Computed values

- baddeleyite-type HfO2, silicon–magnesium complex (Si_Hf–Mg_Hf), charge -1, spin 1/2, about C1 symmetry, nucleus: Hf with 7 O at 2.03 to 2.33 Å, 3.51 Å from the atom with the most spin: PBEsol on HSE06 geometries (remark: this charge is never the stable one; the isotropic part lacks core polarization) isotropic ¹⁷⁷Hf hyperfine coupling a -9.50 MHz, axial ¹⁷⁷Hf hyperfine coupling b (A∥ = a + 2b) 0.69 MHz
- HfZrO4 in Pc, cobalt incorporated on the hafnium sublattice, polar orthorhombic phase, Hf and Zr in alternate (001) planes, charge +1, spin 1, about C1 symmetry, nucleus: Hf with 7 O at 2.01 to 2.55 Å, 4.09 Å from the atom with the most spin: HSE06 (remark: hardly checked against measurements for such a metal; a lower, rearranged state exists; the ground state is unsure; the isotropic part lacks core polarization) isotropic ¹⁷⁷Hf hyperfine coupling a -3.22 MHz, axial ¹⁷⁷Hf hyperfine coupling b (A∥ = a + 2b) -0.15 MHz
- HfSiO4 in I41/amd, N on O's site next to N on O's site, charge +1, spin 1/2, about C1 symmetry, nucleus: Hf with 7 O at 2.09 to 2.28 Å and 1 N at 2.39 Å, 3.27 Å from the atom with the most spin: HSE06 (remark: a lower, rearranged state exists; the isotropic part lacks core polarization) isotropic ¹⁷⁷Hf hyperfine coupling a 42.6 MHz, axial ¹⁷⁷Hf hyperfine coupling b (A∥ = a + 2b) 5.19 MHz
- wurtzite AlN in P6_3mc, titanium–hafnium complex (Ti_Al–Hf_Al), charge +1, spin 1/2, about Cs symmetry, nucleus: Hf with 5 N at 2.01 to 2.90 Å, part of the defect, 3.15 Å from the atom with the most spin: HSE06 (remark: hardly checked against measurements for such a metal; the isotropic part lacks core polarization) isotropic ¹⁷⁷Hf hyperfine coupling a -4.64 MHz, axial ¹⁷⁷Hf hyperfine coupling b (A∥ = a + 2b) 1.55 MHz